* orthorhombic CdGeO4Zn (Imma, no. 74), In_Zn defect, site fraction 1/4: r2SCAN (remark: doubtful) substitution energy 0.69 eV
* trigonal Mo2Nb (P-3m1, no. 164): mBEEF (remark: doubtful: it includes the strain energy of another functional's geometry) formation energy -0.10 eV/atom
* hexagonal NbV2 (P63/mmc, no. 194), (10-10) surface, t_film = 8.7 Å: HSE06 computed band gap 0.00 eV
* triclinic As3S2SbSc6 (P-1, no. 2): PBEsol density of states within about 0.4 eV of the Fermi level 0.325 states/eV per atom
* tetragonal FeNiPd (I4mm, no. 107): PBEsol+DMFT largest lasting moment of a d shell in the paramagnet 2.655 μB, largest instantaneous moment of a d shell 2.845 μB
* IrCo2Al4 (R-3m), (0001) surface, 6.5 Å film: PBEsol surface energy 1.95 J/m2
* monoclinic NbO10V3 (Pm, no. 6): r2SCAN+rVV10 (remark: doubtful: the cell and its end members may not have kept one structure) energy of mixing from V2O5 and Nb2O5 in the Pmmn structure 15.58 meV/atom
* MoAs (P-6m2), (11-20) surface, 6.6 Å film: PET-MAD-S 1.6 (machine-learned potential) surface energy 1.85 J/m2
* monoclinic Mo5V4 (C2/m, no. 12), (110) surface, t_film = 7.4 Å: PBEsol surface energy 3.36 J/m2
* tetragonal Au2Si2Yb (I4/mmm, no. 139): SG4 (remark: doubtful) density of states within about 0.2 eV of the Fermi level 0.258 states/eV per atom
* orthorhombic Ca2Se4Sn (Cmmm, no. 65), Se_Sn^0 defect, 28-atom cell, μ_i = μ_i(pure element): PET-MAD-S 1.6 (machine-learned potential) formation energy 2.21 eV
* tetragonal AlBaFSi (P4/nmm, no. 129), (100) surface, t_film = 12.6 Å: PBEsol work function 3.38 eV
* trigonal ordered Mg0.25Cd0.75S0.25Te0.75 (P3m1, no. 156), (11-20) surface, t_film = 6.7 Å: mBEEF electron affinity 3.56 eV
* tetragonal Ga2SnTe (I-42d, no. 122): r2SCAN lattice constant a 6.194 Å, lattice constant c 12.49 Å
* GeMgTa, slab model of the (001) surface, about 14 Å thick, orientation given in the ordered crystal's axes, with indium in place of the outermost magnesium: r2SCAN density of states within about 0.2 eV of the Fermi level 0.551 states/eV per atom
* tetragonal InPd3Sn4Sr2 (P-4m2, no. 115), Vac_Sn^0 defect (site 1 of 3), 30-atom cell, μ_i = μ_i(pure element): PBEsol formation energy 1.99 eV
* orthorhombic AuLaZn2 (Cmcm, no. 63), (001) surface, t_film = 6.8 Å: HSE06 work function 3.84 eV
* monoclinic F6LuRb3 (C2/m, no. 12), Br_F defect (3-fold site), site fraction 1/18: HSE06 computed widest gap near the Fermi level 6.469 eV, computed gap between filled and empty levels 6.469 eV
* tetragonal AlPdPt2 (P4/mbm, no. 127), Co_Pt defect, site fraction 1/16: PBEsol density of states within about 0.4 eV of the Fermi level 0.599 states/eV per atom, spin polarisation near the Fermi level -11.82 %, net spin moment of the cell 2.648 μB, largest spin moment on one atom 1.685 μB
* tetragonal Cu2Sc2Sn (P4/mbm, no. 127), (100) surface, t_film = 7.1 Å: HSE06 (remark: doubtful) density of states within about 0.2 eV of the Fermi level 0.543 states/eV per atom
* orthorhombic Ge2NaPd3 (Imma, no. 74), Au_Pd defect (site 2 of 2), site fraction 1/18: PBEsol substitution energy 0.85 eV
* ordered In0.5Ga0.5Te, 2D form: r2SCAN (remark: doubtful) electron affinity 3.95 eV
* orthorhombic BaLaSi2 (Cmcm, no. 63), (100) surface, t_film = 9.1 Å: HSE06 density of states within about 0.2 eV of the Fermi level 0.568 states/eV per atom
* monoclinic As3Sr (C2/m, no. 12): HSE06 density of states within about 0.4 eV of the Fermi level 0.043 states/eV per atom